Computed values

Q: What does TASK give for V_Ge near the fully strained Si0.75Ge0.25/Si(001) heterointerface (7.6 Å into the Si0.75Ge0.25 from interface 1, at a site bonded to 2 Ge + 2 Si) (remark: one site in one model; shallow levels aren't counted; a nearby site is lower; a lower state of another sort isn't counted)?
A: The stable charge with the Fermi level at the VBM of Si0.75Ge0.25 is 0.00 e and the stable charge with the Fermi level at the CBM of Si0.75Ge0.25 is -2 e.

Q: What does LAK on r²SCAN geometries give for an O atom (bonded to 1 In and 3 Zn; 3.72 Å from the defect) at interstitial H (charge -1; as a hydroxyl; nearest metals Zn at 2.3 Å, Zn at 2.5 Å, Ga at 2.6 Å, Zn at 2.6 Å and Ga at 2.7 Å) in amorphous InGaZnO4 (remark: such values missed their lab check; a learned potential made the glass; metals trap two of the electrons, and in HSE06 such forms are almost never as stable as charge +1; the sign means little, as η is near 1)?
A: The quadrupole coupling C_Q of ¹⁷O is -3.10 MHz.

Task: estimate the optB88-vdW//rev-vdW-DF2 result for the reaction SiH2* → SiH* + H* on Si-terminated NiSi2(111) (remark: not checked against measurements).
Answer: reaction energy (each species adsorbed separately) -0.12 eV

Task: estimate the ωB97X-D3(BJ) result for the transition state of the gas-phase reaction HfCpCl3 + Si(OOH)(OSiH3)3 → Hf(OOSi(OSiH3)3)CpCl2 + HCl (singlet path; second reactant: a molecular model of a hydroperoxide; surface modeled: silica) (remark: another of the model's groups binds in the highest saddle, which may lie too low).
Answer: H-Cl distance (forming bond) 1.42 Å and H-Cl Mayer bond order (forming bond) 0.69

Task: estimate the RPBE ΔSCF on r²SCAN+rVV10 geometries result for a P atom (bonded to 3 H, and to Co of the surface) of intact adsorbed PH3 on uncovered (111) face of CoSi2 with a terminal silicon–cobalt–silicon trilayer (coverage 0.91 per nm²) (remark: not checked against measurements).
Answer: core-level P 2p3/2 binding-energy shift (relative to P bonded to 3 H in gaseous PH3, after adding the adsorbate-free surface's work function) -1.23 eV

Task: estimate the ωB97X-D3(BJ) result for the gas-phase reaction HfCl4 + SiH3OSiOSiH3 → Hf(SiCl(OSiH3)2)Cl3 (second reactant: a molecular model of a twofold Si, which is a silylene; surface modeled: silica).
Answer: reaction entropy at 298 K and 1 bar -154.4 J/(mol K) and zero-point contribution to the reaction enthalpy 4.7 kJ/mol

Q: What does DFT (r2SCAN) give for the metal with the most spin at an O vacancy holding one H (charge 0; with one electron trapped on metals) in amorphous In-Ga-Zn oxide (In:Ga:Zn = 1:2:1) (remark: not checked against measurements; a learned potential made the glass; this method's Ga and In couplings were 30 to 70% too small in two measured radicals; the isotropic part lacks core polarization; such forms are almost never the stable ones; some sites may ionize in a larger cell)?
A: The isotropic ¹¹⁵In hyperfine coupling (mean over 8 sites where that is In) is 4769 MHz, the isotropic ¹¹⁵In hyperfine coupling (lowest of 8 sites where that is In) is 2163 MHz, the isotropic ¹¹⁵In hyperfine coupling (highest of 8 sites where that is In) is 8107 MHz, the scatter (1σ) of the isotropic ¹¹⁵In hyperfine coupling (over 8 sites where that is In) is 2490 MHz, the isotropic ⁶⁹Ga hyperfine coupling (mean over 5 sites where that is Ga) is 1527 MHz and the isotropic ⁶⁹Ga hyperfine coupling (lowest of 5 sites where that is Ga) is 1057 MHz.

Q: What does PBEsol on r²SCAN geometries give for Si on Ni's site in NiAl (space group Pm-3m) (remark: not checked against measurements)?
A: The solution energy (against bulk Si and bulk Ni) is 1.93 eV.

Q: What does rev-vdW-DF2 give for an ordered monolayer of the thiol C12H26S (R-SH → RS* + ½ H2, R = dodecyl) on pristine Ru(0001) (4.54 molecules per nm², 2 per cell) (remark: this kind of calculation missed its lab check)?
A: The monolayer thickness (from the uncoated surface's top atom to the molecules', not counting H) is 14.0 Å.

Q: What does rev-vdW-DF2 give for solid Zn(C11H25NPSe)2 (C11H25NPSe has SMILES CC(C)N=P([Se-])(C(C)(C)C)C(C)(C)C) (molecular crystal, space group P21) (remark: this method missed its lab check on differences between like compounds; melting and decomposition are ignored; this method overstates metal-organics' vapor pressures, on average over tenfold; this functional's sublimation energies depend on the pseudopotentials)?
A: The log10 of the vapor pressure in Pa (25 °C) is -9.2, the log10 of the vapor pressure in Pa (200 °C) is 0.4, the log10 of the vapor pressure in Pa (250 °C) is 2.0, the log10 of the vapor pressure in Pa (300 °C) is 3.3 and the sublimation temperature at a vapor pressure of 1 Torr is 528 K.

Q: What does DFT (r2SCAN) give for a Zn atom (bonded to 4 O; 3.30 Å from the defect) at interstitial H (charge +1; as a hydroxyl; nearest metals In at 2.5 Å, Zn at 2.5 Å, Zn at 2.5 Å, Ga at 2.9 Å and In at 3.2 Å) in amorphous multicomponent oxide with In, Ga and Zn cations in a mole ratio of 1:1:2 (remark: such values missed their lab check; a learned potential made the glass)?
A: The quadrupole coupling C_Q of ⁶⁷Zn is 28.2 MHz and the field-gradient asymmetry η is 0.26.

Q: What does ωB97M-V//r²SCAN+rVV10 with a CCSD(T) cluster correction give for the reaction O-H* + O-GaMe2* → (O)2GaMe* + CH4 (later ligand exchange; following O-H* + GaMe3 → O-GaMe2* + CH4; the grafted Ga is bonded to one O and one OH of the surface) on amorphous SiO2 surface with an OH density of 4.1 nm⁻² (1.45 nm² cell) (remark: r2SCAN+rVV10 missed its lab check on barriers; one patch of a glass that a learned potential made)?
A: The activation barrier is 1.43 eV and the reverse barrier (from the adsorbed products) is 1.67 eV.

Q: What does PBE0-D3(BJ) give for the gas-phase reaction HfCp2(NMe2)2 → HfCp2H(NMe2) + MeN=CH2 (remark: not checked against measurements)?
A: The activation enthalpy at 298 K (one step) is 212.1 kJ/mol and the activation entropy at 298 K and 1 bar (one step) is -7 J/(mol K).

Q: What does r²SCAN with semicore states give for a Zn atom (bonded to 5 O at 1.99 to 2.44 Å) in amorphous In-Ga-Zn oxide (In:Ga:Zn = 2:2:1) (defect-free, quenched sample 6) (remark: such values missed their lab check; a learned potential made the glass)?
A: The quadrupole coupling C_Q of ⁶⁷Zn is -17.0 MHz.

Q: What does hybrid DFT (HSE06) give for interstitial Fe (Fe_i) in β-Ga2O3 (space group C2/m) (in the lowest form on its migration path) (remark: a rival form or path lies close; the supercell may bias an open shell's anisotropy; not checked against measurements)?
A: The lowest principal value of the elastic dipole (positive if it expands the crystal) (charge +2, Fermi level at the valence band top) is 11.5 eV, the middle principal value of the elastic dipole (positive if it expands the crystal) (charge +2, Fermi level at the valence band top) is 19.6 eV and the highest principal value of the elastic dipole (positive if it expands the crystal) (charge +2, Fermi level at the valence band top) is 24.2 eV.

Q: What does r²SCAN+rVV10//rev-vdW-DF2 give for an adlayer of NH on Si-terminated C54-TiSi2(111) (1.36 nm² cell) (remark: not checked against measurements; the surface itself rearranges)?
A: The mean formation energy per adsorbate (2.2 per nm², against NH3(g) and H2(g)) is -0.51 eV, the mean formation energy per adsorbate (4.4 per nm², against NH3(g) and H2(g)) is -0.47 eV, the mean formation energy per adsorbate (11.0 per nm², against NH3(g) and H2(g)) is -0.50 eV, the mean formation energy per adsorbate (13.2 per nm², against NH3(g) and H2(g)) is -0.53 eV, the mean formation energy per adsorbate (15.4 per nm², against NH3(g) and H2(g)) is -0.52 eV and the mean formation energy per adsorbate (16.1 per nm², against NH3(g) and H2(g)) is -0.51 eV.

Task: estimate the PBEsol + dilute-defect thermodynamics result for RhSi (space group Pnma) (0.2 at.% excess Rh) (remark: the same calculation in r2SCAN missed its lab check on diffusion in compounds; a lower path may exist).
Answer: effective activation energy at 300 °C of diffusion by the Rh vacancy, formation plus migration (along b) 6.54 eV, effective activation energy at 300 °C of diffusion by the Rh antisite-vacancy pair, formation plus migration (along b) 1.10 eV, effective activation energy at 300 °C of diffusion by the Si antisite-vacancy pair, formation plus migration (along b) 11.97 eV and effective activation energy at 300 °C of diffusion by the divacancy, formation plus migration (along b) 5.03 eV

Task: estimate the PBE0-D3(BJ)//ωB97X-D3(BJ) result for the gas-phase dissociative electron attachment e⁻ + In(CH2tBu)Cl2 → In(CH2tBu)Cl⁻ + Cl (remark: not checked against measurements).
Answer: thermochemical threshold energy at 0 K 1.90 eV

Task: estimate the HSE06 ΔSCF on r²SCAN+rVV10 geometries result for a surface O atom (bonded to H and Al, and to Hf of the adsorbate; 0.1 Å above the adsorbate-free surface's top heavy atom; one of 2 alike) beside the adsorbed product of the step O-H* + HfCl4 → O-HfCl3* + HCl on hydroxylated (1-102) surface of α-Al2O3 with OH coverages of 4.1 nm⁻² (terminal) and 4.1 nm⁻² (bridging) (coverage 0.82 per nm²) (remark: its lab check passed, but had no case like this; the product may have lower forms).
Answer: core-level O 1s binding energy (from the vacuum level of the adsorbate-free surface, calibrated to one measured line) 537.17 eV and core-level O 1s binding-energy shift (relative to the substrate's own line) 1.41 eV

Q: What does PBEsol on r²SCAN+rVV10 geometries give for a shorted capacitor of polar (Pca21) Hf0.5Zr0.5O2 (111) between Ru(0001) electrodes (6 cation planes thick, ordered alloy, hcp Ru strained to fit the film, abrupt single-domain model, polarization counted from cubic fluorite, with Al in place of all the outermost cations and 1/2 O removed for each outermost cation at its top interface, at the top electrode) (remark: the same calculation in r2SCAN+rVV10 missed its lab check; includes any change in the interface's bonding)?
A: The change in the electron barrier on polarization switching (pointing away from the electrode minus toward it) is 0.11 eV.

Q: What does DFT (r2SCAN) give for the Σ17 (530)[001] symmetric tilt grain boundary in bcc Mo?
A: The shortest Mo-Mo distance is 2.45 Å.

Task: estimate the rev-vdW-DF2 result for the WSe2 monolayer supported on a polar α-In2Se3-like Ga2Se3 monolayer (2×2 on √3×√3 cells, rotated by 30°, the polar layer strained to fit, the polar layer's dipole away from WSe2, which lies on its sixfold side) (remark: not checked against measurements).
Answer: calculated band gap 0.29 eV

Task: estimate the DFT (r2SCAN) result for Cu substitution for Sc at the coincidence-lattice interface between Al3Sc(111) and O-terminated α-quartz SiO2(0001) (one solute atom per 0.87 nm², matched at 3:4 surface cells, rotated by 30°, SiO2 strained by 1.7% and 1.7%) (remark: this method missed its lab check; an idealized interface, with no sites tried inside the SiO2; the partner has distorted; a lower structure may exist; the conductor would break within itself first; the fracture surfaces are metastable; the bare oxygen-rich face may have a lower form).
Answer: Rice-Wang change in the work of separation per solute atom (negative if embrittling) (solute on the Al3Sc fracture surface) -0.78 eV and change in the work of separation per area (solute on the Al3Sc fracture surface) -0.14 J/m²

Task: estimate the DFT (r2SCAN) result for Ru vacancy in amorphous Ru37Ta37N26 (mean over sites) (remark: not checked against measurements; a learned potential made the glass; only 2 sites gave a value; sites were chosen for an easy hop of the host's atom).
Answer: barrier for a neighbouring Ru atom to hop in 1.46 eV